First-principles data

DyTiO3Cl [C2/m] by DFT (r2SCAN) → electronic permittivity 4.29, ionic permittivity 15.4, refractive index 2.07, birefringence 0.117, reflectance below the gap 0.122, electronic polarisability 11.1 Å³ per formula unit
AlNaP₂S₆ [Fdd2, #43] by DFT (r2SCAN) → electronic permittivity 4.25, ionic permittivity 2.73, refractive index 2.06, birefringence 0.309, reflectance below the gap 0.120, electronic polarisability 29.2 Å³ per formula unit
Bi₂NdO₄I [P4/mmm, #123] by hybrid DFT (HSE06) → electronic permittivity 5.74, refractive index 2.40, birefringence 0.212, reflectance below the gap 0.169, electronic polarisability 22.5 Å³ per formula unit
Cu2MgTiSe4 [I-42m] by DFT (r2SCAN) → electronic permittivity 9.64, ionic permittivity 2.90, refractive index 3.10, birefringence 0.359, reflectance below the gap 0.263, electronic polarisability 32.3 Å³ per formula unit
monoclinic TaBiBa₂O₆ by hybrid DFT (HSE06) → electronic permittivity 4.82, refractive index 2.20, birefringence 0.016, reflectance below the gap 0.140, electronic polarisability 21.1 Å³ per formula unit
TbCsSiS₄ [P2₁2₁2₁, #19] by hybrid DFT (HSE06) → electronic permittivity 4.22, refractive index 2.05, birefringence 0.192, reflectance below the gap 0.119, electronic polarisability 22.9 Å³ per formula unit
chromic oxide [R3̄c, #167] by PBEsol+U → electronic permittivity 6.67, ionic permittivity 4.51, refractive index 2.58, birefringence 0.070, reflectance below the gap 0.195, electronic polarisability 7.53 Å³ per formula unit; vs experiment: electronic permittivity = 6.5 (from n squared), refractive index = 2.551 (at 589 nm, 298 K)
Ta₂La₃N₅S₂ [I4/mmm, #139] by hybrid DFT (HSE06) → electronic permittivity 9.00, refractive index 3.00, birefringence 0.298, reflectance below the gap 0.250, electronic polarisability 33.8 Å³ per formula unit
Pb3AlF9·H2O [P-1] by hybrid DFT (HSE06) → electronic permittivity 2.80, refractive index 1.67, birefringence 0.019, reflectance below the gap 0.064, electronic polarisability 18.5 Å³ per formula unit; vs experiment: refractive index = 1.694 (aravaipaite, single crystal, at 589 nm, greatest principal value)
Al₂Ge₂O₇ [P2₁/c, #14] by DFT (r2SCAN) → electronic permittivity 3.01, ionic permittivity 6.41, refractive index 1.73, birefringence 0.035, reflectance below the gap 0.072, electronic polarisability 12.0 Å³ per formula unit
tellurium pentoxide [P2₁, #4] by DFT (r2SCAN) → electronic permittivity 4.27, ionic permittivity 9.70, refractive index 2.07, birefringence 0.278, reflectance below the gap 0.121, electronic polarisability 12.4 Å³ per formula unit
CrP2O6 [C2/c] by r²SCAN+U and HSE06 → electronic permittivity 2.74, ionic permittivity 3.27, refractive index 1.66, birefringence 0.018, reflectance below the gap 0.061, electronic polarisability 9.43 Å³ per formula unit
johachidolite AlCaB₃O₇ by hybrid DFT (HSE06) → electronic permittivity 2.93, refractive index 1.71, birefringence 0.006, reflectance below the gap 0.069, electronic polarisability 9.52 Å³ per formula unit; vs experiment: refractive index = 1.717 (johachidolite, at 589 nm, single value)
BaCa₆O₁₇P₄ [R3̄m, #166] by hybrid DFT (HSE06) → electronic permittivity 2.80, refractive index 1.67, birefringence 0.001, reflectance below the gap 0.063, electronic polarisability 32.6 Å³ per formula unit
FeY₃O₆ [Cmc2₁, #36] by hybrid DFT (HSE06) → electronic permittivity 3.92, refractive index 1.98, birefringence 0.049, reflectance below the gap 0.108, electronic polarisability 15.7 Å³ per formula unit
MoSnHfO₆ [P4₂nm, #102] by r²SCAN and HSE06 (remark: has imaginary modes) → electronic permittivity 4.77, refractive index 2.18, birefringence 0.115, reflectance below the gap 0.138, electronic polarisability 14.5 Å³ per formula unit, highest polar longitudinal frequency 765 cm-1
AlNiNd₃S₇ [P6₃, #173] by r²SCAN and HSE06 → electronic permittivity 6.34, ionic permittivity 8.30, refractive index 2.52, birefringence 0.021, reflectance below the gap 0.186, electronic polarisability 40.0 Å³ per formula unit
Ba2TiGe2O8 [P4bm] by hybrid DFT (HSE06) → electronic permittivity 3.12, refractive index 1.77, birefringence 0.020, reflectance below the gap 0.077, electronic polarisability 20.4 Å³ per formula unit
cubic MoZnSr₂O₆ by DFT (r2SCAN) (remark: has imaginary modes) → electronic permittivity 4.78, refractive index 2.19, birefringence 0.000, reflectance below the gap 0.139, electronic polarisability 16.6 Å³ per formula unit, highest polar longitudinal frequency 773 cm-1
La2ZnMnO6 [P21/c] by r²SCAN+U and HSE06 → electronic permittivity 5.28, ionic permittivity 20.3, refractive index 2.30, birefringence 0.028, reflectance below the gap 0.155, electronic polarisability 16.7 Å³ per formula unit
Ba₇AgB₆O₁₈ [P1̄, #2] by hybrid DFT (HSE06) → electronic permittivity 9.63, refractive index 3.10, birefringence 2.501, reflectance below the gap 0.263, electronic polarisability 85.0 Å³ per formula unit
AgCs₂I₃ [Pnma, #62] by hybrid DFT (HSE06) → electronic permittivity 3.27, refractive index 1.81, birefringence 0.026, reflectance below the gap 0.083, electronic polarisability 27.8 Å³ per formula unit
βII-lithium zinc orthosilicate by hybrid DFT (HSE06) → electronic permittivity 2.77, refractive index 1.66, birefringence 0.061, reflectance below the gap 0.062, electronic polarisability 7.13 Å³ per formula unit
silver orthoarsenate [P4̄3n, #218] by hybrid DFT (HSE06) → electronic permittivity 4.02, refractive index 2.01, birefringence 0.000, reflectance below the gap 0.112, electronic polarisability 13.9 Å³ per formula unit
VSc₃O₇ [C222₁, #20] by hybrid DFT (HSE06) → electronic permittivity 5.09, refractive index 2.26, birefringence 0.056, reflectance below the gap 0.149, electronic polarisability 16.5 Å³ per formula unit
InAl2As3 [Cc] by r²SCAN and r²SCAN+rVV10 → electronic permittivity 9.20, ionic permittivity 2.32, refractive index 3.03, birefringence 0.025, reflectance below the gap 0.254, electronic polarisability 25.5 Å³ per formula unit
ZnCd₂MgSe₄ [I4̄, #82] by r²SCAN and r²SCAN+rVV10 → electronic permittivity 5.78, ionic permittivity 3.04, refractive index 2.40, birefringence 0.016, reflectance below the gap 0.170, electronic polarisability 30.7 Å³ per formula unit
Sr₃B₂S₆ [C2/c, #15] by hybrid DFT (HSE06) → electronic permittivity 4.10, refractive index 2.03, birefringence 0.182, reflectance below the gap 0.115, electronic polarisability 31.3 Å³ per formula unit
AlBaSi₅O₂N₇ [P1, #1] by hybrid DFT (HSE06) → electronic permittivity 3.67, refractive index 1.91, birefringence 0.039, reflectance below the gap 0.098, electronic polarisability 22.0 Å³ per formula unit
MgCa₃Te₄ [P4/mmm, #123] by hybrid DFT (HSE06) → electronic permittivity 6.32, refractive index 2.51, birefringence 0.011, reflectance below the gap 0.186, electronic polarisability 37.3 Å³ per formula unit
Pt₃Mg₂O₈ [C2/m, #12] by DFT (r2SCAN) → electronic permittivity 5.51, ionic permittivity 3.49, refractive index 2.35, birefringence 0.571, reflectance below the gap 0.162, electronic polarisability 21.7 Å³ per formula unit
nitratine (NaNO3) [R-3c] by DFT (r2SCAN) → electronic permittivity 2.21, ionic permittivity 3.10, refractive index 1.49, birefringence 0.219, reflectance below the gap 0.038, electronic polarisability 4.17 Å³ per formula unit; vs experiment: refractive index = 1.5 (nitratine, at 589 nm, mean refractive index), size of the birefringence = 0.251 (nitratite, at 589 nm, uniaxial negative)